Simulation summary

iPrOH adsorbed on bare θ-TaN(0001), ending in Ta (1.12 intact molecules per nm²) was studied in rev-vdW-DF2 (remark: the surface is metastable, as it has a lower form; at best metastable, as a reacted form is lower in r2SCAN+rVV10), where its shortest interfacial O-Ta bond, adsorbate O to substrate Ta equals 2.18 angstrom.